{"compound": "OH-terminated α-cristobalite SiO2(101) bearing 4.9 single Si–OH groups per square nanometer", "system": "C atom (in C8H14HfNO; bonded to 3 H and O) of the adsorbed product of the step O-Hf(C5H5)(NMe2)2* + MeOH → O-Hf(C5H5)(NMe2)(OMe)* + HNMe2 (earlier: HfCp(NMe2)3 binds at O-H and loses NMe2 as HNMe2), coverage 0.61 × 10¹⁴ cm⁻²", "method": "HSE06 ΔSCF on r2SCAN+rVV10 geometries", "remark": "not checked against measurements; the product may have lower forms", "C 1s BE shift referenced to C with 3 H and one O as bonded neighbours in methanol vapour [eV]": -0.52}
{"compound": "a free-standing (-101) film of 8 cation layers cut from monoclinic (P21/c) HfO2", "system": "with 1 HF taken up on each face per 35 Å² cell", "method": "LDA on r2SCAN+rVV10 geometries", "remark": "not checked against measurements; sensitive to the arrangement of H", "abs. face-to-face vacuum-level offset [eV]": 0.01}
{"compound": "gas-phase oxidative addition Ir(EtCp)(CO) + H2 → IrH2(EtCp)(CO)", "method": "r2SCAN-D4//ωB97X-D3(BJ)", "remark": "the same calculation in ωB97M-V missed its lab check on transition metals' reaction enthalpies; strong spin-orbit coupling is left out", "ΔH_r(T = 298 K) [kJ/mol]": -238.2}
{"compound": "InGaZnO4 with an amorphous structure", "system": "In atom (neighbours O at 2.02, 2.05, 2.08, 2.32 and 2.33 Å; nearest metal Ga at 3.13 Å; 5.38 Å from the defect) at an O vacancy (charge +1; the missing O was bonded to 1 Ga and 2 Zn; nearest metals Zn at 1.8 Å, Zn at 2.6 Å, Ga at 3.5 Å, Zn at 3.6 Å and Zn at 3.6 Å)", "method": "DFT-r2SCAN", "remark": "not checked against measurements; a learned potential made the glass; it may ionize in a larger cell; this method's Ga and In couplings were 30 to 70% too small in two measured radicals; the isotropic part lacks core polarization; this form is never the stable one in HSE06", "isotropic hyperfine constant A_iso of ¹¹⁵In [MHz]": 46.2, "¹¹⁵In hyperfine coupling tensor principal component (smallest in magnitude) [MHz]": 45.6, "principal ¹¹⁵In hyperfine coupling constant of intermediate magnitude [MHz]": 45.8, "A_max(¹¹⁵In) (hyperfine principal value of largest magnitude) [MHz]": 47.2}